neutral Sr atom interacting with a neutral Xe atom in vacuum, lowest-energy state found, with respect to the isolated atoms by scalar-relativistic MP2 (remark: not checked against measurements) -> interaction energy (0.4 Å apart) 5555.7 eV, interaction energy (0.45 Å apart) 3968.6 eV, interaction energy (0.5 Å apart) 2947.6 eV, interaction energy (0.6 Å apart) 1722.6 eV, interaction energy (0.7 Å apart) 1028.2 eV, interaction energy (0.8 Å apart) 628.0 eV
H interstitial in 10:1:1 (In:Ga:Zn) amorphous In-Ga-Zn oxide, total charge +1, hydroxyl O with neighbours Zn (1.92 Å) and In (2.07 Å), 1.81 Å between H and the next O by DFT-r2SCAN (remark: a learned potential made the glass; this method's wavenumbers just missed their lab check) -> harmonic O-H stretch wavenumber 3364 cm-1, O-H bond length 0.982 Å, Bader charge of H 0.63 e
gaseous Bi(OH), name: hydroxobismuth by B2GP-PLYP-D3(BJ)//ωB97X-D3(BJ) (remark: not checked against measurements) -> vertical ionization energy 7.78 eV, adiabatic ionization energy 7.75 eV, vertical electron affinity 0.95 eV, adiabatic electron affinity 1.10 eV, anion vertical detachment energy 1.11 eV
clean Ir(111), Cl atom (bonded to 3 Ir of the surface) of reacted MoOCl4 (split into Cl3MoO (on Ir) and Cl (on Ir)), coverage 0.98 × 10¹⁴ cm⁻² by RPBE ΔSCF on r²SCAN+rVV10 geometries (remark: not checked against measurements; other products may be lower) -> core-level Cl 2p3/2 binding-energy shift (relative to Cl bonded to Mo in gaseous MoOCl4, after adding the adsorbate-free surface's work function) -1.52 eV